Calculated properties

[r2SCAN] Sc2CBr in R-3m: −ΔE for reaction with Mg(s) = 0.00 eV per atom